Simulation summary

paramelaconite (Cu₄O₃), P-for-Cu substitution (4-fold site), 1 of 16 replaced | DFT (r2SCAN) | substitution energy: -0.71 eV